Calculated properties

Task: estimate the PBE result for Ni6FeMn in P4/mmm.
Answer: net magnetization 1.2 Bohr magnetons per atom

Task: estimate the LDA result for Fe2PtPdNi8 in P2/m (+3% biaxial strain in the (001) plane).
Answer: net magnetization 1.0 Bohr magnetons per atom

Task: estimate the r2SCAN result for V3BaO7 in Pmmn.
Answer: net magnetization 0.3 Bohr magnetons per atom

Task: estimate the PBE result for CsKMnH6 in F-43m.
Answer: net magnetization 0.3 Bohr magnetons per atom

Q: What does PBE give for VO2 (vanadium dioxide) in Pmc21 (in the MnO2 lattice)?
A: The net magnetization is 0.0 Bohr magnetons per atom.

Q: What does PW91 give for MnTiSr2O6 in P4/mmm (remark: not the ground state)?
A: The net magnetization is 0.3 Bohr magnetons per atom.

Q: What does HSE03 give for MnS (manganese sulfide) in Fm-3m (remark: not the ground state)?
A: The net magnetization is 2.5 Bohr magnetons per atom.

Q: What does PBE+U give for Ag2Mn3VO8 in R-3m?
A: The net magnetization is 0.9 Bohr magnetons per atom.